GeAsSe, isolated sheet, +3% biaxial strain in its plane by PBEsol => average nearest-neighbor distance 2.413 Å, thickness between the outermost atoms 3.358 Å, shortest bond length from Se to its first coordination sphere 2.382 Å, distance from Se to its farthest first-shell neighbor 2.399 Å